When a (11-20)-oriented AsGaInSb surface (R3m) (film 6.4 angstroms in thickness) is calculated with DFT (LDA) (remark: doubtful: the gap is so narrow that the bands may be crossed or inverted), the computed minimum direct energy gap is 0.285 eV.
We ran hybrid DFT (HSE06) on Cd3ZnS2Se2 (Cm) and found that its computed minimum direct energy gap is 2.045 eV.
We ran HSE06@PBE on a (11-20)-oriented CdMgSTe surface (P3m1) (film 6.5 angstroms in thickness) and found that its computed minimum direct energy gap is 2.881 eV.
We ran DFT (LDA) on a (10-10)-oriented 4H-CSi surface (P63mc) (H-terminated 5.4 Å slab) and found that its computed minimum direct energy gap is 3.199 eV. In the lab, bulk CSi (3C, F-43m) shows a smallest direct gap of 5.8 eV (X5v-X1c critical point transition, assigned with band calculation, reflectivity).